Calculated properties

| Formula | Symmetry | Case | Functional | Result |
|---|---|---|---|---|
| CH3F2NOS | P-1 | -1% biaxial strain in the (100) plane | HSE06+D3 | calculated band gap 6.97 eV |
| MoWCoNi2Si4 | C2 | at 12 GPa | PBEsol | volume per atom 13.0 Å^3/atom |